Q: What does rev-vdW-DF2 give for W in place of one Ir atom 0.3 Å below the Al/Ir-terminated IrAl(110) surface?
A: The height of W relative to the top atomic plane of the clean surface is -0.13 Å, the W displacement from the ideal lattice site is 0.13 Å, the r(W–nearest Ir) is 2.66 Å, the r(W–nearest Al) is 2.69 Å, the net Bader charge of W is -0.08 e and the largest host-lattice atomic displacement u_max is 0.35 Å.

Q: What does PBE0-D3(BJ)//ωB97X-D3(BJ) give for the gas-phase dissociative ionization e⁻ + MoO2Cl(NEt2) → MoOCl(NEt2)⁺ + O + 2 e⁻ (remark: not checked against measurements)?
A: The 0 K thermochemical threshold energy is 13.56 eV.

Q: What does harmonic transition-state theory on RPBE//rev-vdW-DF2 give for the bond-breaking step that turns adsorbed CoF2 into adsorbed CoF plus fluorine adatom on Co/Si-terminated CoSi(100) (remark: no saddle, as the path falls straight to the products)?
A: The lg(k_fwd/s⁻¹) at 200 °C is 13.0, the lg(k_fwd/s⁻¹) at 300 °C is 13.1, the lg(k_fwd/s⁻¹) at 400 °C is 13.1 and the base-10 logarithm of the per-site reverse rate constant in s⁻¹ at 300 °C and unit coverages is 7.9.

Q: What does r2SCAN+rVV10 give for a C atom (bonded to H, N and 2 C; C-N 1.46 Å, C-C 1.52 to 1.53 Å) of gaseous N,N'-diisopropylformamidine (HiPr-fmd) (molecule in isolation)?
A: The bond length d(C-H) is 1.09 Å.

Task: estimate the HSE06+D3(BJ)//r2SCAN+rVV10 result for a 2-atom Al cluster on monolayer h-BN (unreacted with the surface) (remark: the same calculation in r2SCAN+rVV10 missed its lab check).
Answer: energy of the heaped or upright form less the flat-lying form 0.41 eV

Task: estimate the r2SCAN-D4//PBE0-D3(BJ) result for the gas-phase reaction SnEt4 + NH3 → SnEt3(NH2) + C2H6 (remark: not checked against measurements).
Answer: ΔH_rxn at 298 K -27.6 kJ mol⁻¹

Task: estimate the CCSD(T)//PBE0-D3(BJ) result for the gas-phase reaction [AlMe2(OMe)]2 → 2 AlMe2(OMe) (remark: not checked against measurements).
Answer: dissociation enthalpy at 298 K 247.4 kJ mol⁻¹

Task: estimate the r2SCAN meta-GGA result for an O atom (bonded to 2 In and 2 Zn at 1.93 to 2.24 Å) in amorphous In-Ga-Zn oxide (In:Ga:Zn = 4:2:3) (defect-free, quenched sample 1) (remark: such values missed their lab check; a learned potential made the glass).
Answer: ¹⁷O C_Q -2.02 MHz and quadrupolar asymmetry parameter ηQ 0.59

Q: What does PBEsol on HSE06 geometries give for an oxygen-site vacancy neighboring a titanium-for-hafnium substitution in monoclinic hafnium(IV) oxide (charge -2, spin 1, on the O site with 4 Hf at a mean 2.20 Å, about C1 symmetry, nucleus: Hf with 6 O at 2.05 to 2.26 Å, 3.25 Å from the atom with the most spin)?
A: The atomic spin population (Voronoi partitioning) is 0.067 electrons.

Q: What does HSE06-D3(BJ)//r2SCAN+rVV10 give for the etch step (*O)2Si(OH)2 + HF(g) + H2O(g) → (*O)SiF(OH)2 + *OH + H2O(g) (HF breaking the Si-O back bond, with H2O as the proton's relay) on OH-covered SiO2 (0001) surface (α-quartz model) with 9.7 silanediol-type hydroxyls per nm², counted as OH (1.44 nm² surface cell) (remark: not checked against measurements; a better way to the gas may need less)?
A: The ΔE_des of the gaseous product is 0.61 eV.

Q: What does rev-vdW-DF2 give for the bond-breaking step that turns adsorbed NH2NH into adsorbed NHNH plus hydrogen adatom on N/Ti-terminated TiN(100) (remark: not checked against measurements)?
A: The ΔE of reaction with adsorbates at infinite separation is 0.51 eV.

Task: estimate the DFT-LDA result for Lu-doped zinc-blende Al0.83Sc0.17N (16.7% of cations replaced) (fully relaxed Al32Sc8Lu8N48 supercell, one special quasi-random structure) (remark: not checked against measurements).
Answer: ΔE relative to wurtzite 102.6 meV per formula unit

Q: What does LAK on r2SCAN geometries give for an H atom (neighbours In at 1.88 Å (which has 4 O), In at 1.92 Å (5 O), In at 2.45 Å (4 O); nearest O at 2.34 and 2.46 Å) at an O vacancy holding two H (charge 0; as two H on metals; the missing O was bonded to 4 In; nearest metals In at 2.1 Å, In at 2.3 Å, In at 2.3 Å, In at 2.5 Å and Zn at 3.5 Å) in amorphous InGaZnO4 of low density (5.53 g/cm³) (remark: such values missed their lab check, which had only other elements; a learned potential made the glass; the structure isn't a minimum in HSE06)?
A: The electric quadrupole coupling constant C_Q of the ²H nucleus is 0.041 MHz and the quadrupolar asymmetry parameter ηQ is 0.45.

Task: estimate the ωB97M-V/C-PCM//B3LYP-D4 result for the cleavage of the Ge–Sn bond by HF in water for the GeH2(OH)-SnH3 cluster model of GeSn (microsolvated by 3 extra waters, 1 mol/L etchant, associative route, not the most favorable path found) (remark: this method missed its lab check; rough, as a constrained structure stands in for a saddle).
Answer: Gibbs energy of activation at 25 °C taken as the largest increase from the reactants or any preceding minimum 127.5 kJ mol⁻¹

Task: estimate the B2GP-PLYP-D3(BJ)//ωB97X-D3(BJ) result for gas-phase TaClBr3 fragmenting into TaBr3 and atomic chlorine (remark: not checked against measurements; a ground state's spin is unsure).
Answer: bond dissociation energy (BDE) at 0 K 4.58 eV

Q: What does PBEsol + defect scattering theory give for a silicon-for-aluminum substitution in trigonal Ni2Al3 (P-3m1, #164) (aluminum site, Wyckoff 1a) (remark: not checked against measurements)?
A: The direction-averaged residual resistivity per atomic percent in the dilute limit is 1.39 μΩ cm per at.%.